DFT results

Ti24W32C39 (titanium tungsten carbide) in R3m; r²SCAN; V/N: 11 Å3/atom